Calculated properties

With r2SCAN with HSE06 band edges, we obtain for an O-site vacancy (VO) in Ca2(C2O4)Cl2·2H2O in C2/m (4h position, fractional coordinates 0, 0.19, 0.5, at the chemical potentials of the compound's decomposition products) an E_f(q = +2, E_F = E_VBM) of -1.14 eV and an E_f(q = 0, E_F = E_VBM) of 1.65 eV.
With DFT-r2SCAN, we obtain for the (011) surface plane of La2RhN3 in Immm (terminated by half a layer of N over Rh and, on the other side, terminated by half a layer of N over La) an avg. surface energy γ_s of 1.43 J m⁻² and a directionally averaged mean tensile surface stress f of 0.3 N/m.
With r2SCAN+rVV10 with HSE06 band edges, we obtain for a Cl-site vacancy (VCl) in WO2Cl2 in Pmc2_1 (remark: further charges may be stable) a zero-phonon line for hole capture in charge state 0 of 2.27 eV, a reorganisation energy λ for hole capture by a centre of charge 0 of 0.60 eV, a mean phonon energy E_ph for capture of a hole by the 0 charge state of 71 meV, a lower-bound Huang-Rhys factor for capture of a hole by the defect with charge 0 of 8.4, a classical energy barrier for hole capture by multiphonon emission at charge 0 of 1.16 eV and an emission peak energy for radiative hole capture in charge state 0 of 1.67 eV.
With r2SCAN+rVV10, we obtain for the (30-1) surface plane of Zn2TeSe in Cm (terminated by Zn3Te2Se2 over Zn, from the bulk band edges) an ionization energy of 5.5 eV.
With r2SCAN with HSE06 band edges, we obtain for a Hg-site vacancy (VHg) in AgCuHgSiSe4 in I-4 (remark: further charges may be stable) an ε(2−/−) − E_v of 0.23 eV and an E_c − ε(2−/−) of 0.62 eV.
Calculations on the (001) surface of BaSrLaBiO6 in P-1 (ending in O over O and LaBi and, on the other side, ending in O over BaSr, O and 2 O) with DFT-r2SCAN yield an avg. surface energy γ_s of 0.91 J m⁻², a filled surface-state position with respect to the VB maximum of 0.35 eV, an E_CBM − E_SS (lowest unoccupied surface state) of 0.86 eV and a directionally averaged mean tensile surface stress f of 0.5 N/m.
With r2SCAN+rVV10, we obtain for the (10-1) surface plane of BiScSe3 in P2_1/m (terminated by Se over Se and Sc) an average surface stress (f_xx + f_yy)/2 (positive in tension) of 0.5 N/m.
Calculations on a C dopant on a P site (CP) in ZnSiAsP in I2_12_12_1 (at the defect's most favorable μ limit) with r2SCAN with HSE06 band edges yield an E_f(q = +1, E_F = E_VBM) of 3.11 eV, an E_f(q = 0, E_F = E_VBM) of 2.55 eV and an E_f(q = -1, E_F = E_VBM) of 2.58 eV.
With r2SCAN with HSE06 band edges, we obtain for Si on the Cu site (SiCu) in monoclinic Cu2SiS3 (Wyckoff position 4a (0, 0.09, 0)) (remark: further charges may be stable) a luminescence band width at 300 K for capture of a hole by the defect with charge -1 of 0.42 eV.
Calculations on a single manganese impurity atom in Hf2PdSb3 in P-4m2 with DFT-r2SCAN (remark: it replaces Pd) yield a solution energy at the solubility limit of 0.17 eV, a volume change of 2.5 Å³ per solute atom and a magnetic moment m of the solute of 4.1 Bohr magnetons.
With r2SCAN with HSE06 band edges, we obtain for a Si dopant on a vanadium site (Si_V) in palmierite-type Ba3V2O8 a number of unpaired spins in charge state +1 of 0.00, a number of unpaired spins in charge state 0 of 1 and a number of unpaired spins in charge state -1 of 0.00.
With r2SCAN with HSE06 band edges, we obtain for O vacancy in BiScO3 in R3c (remark: further charges may be stable) a luminescence band width at 300 K for capture of a hole by the defect with charge 0 of 0.53 eV.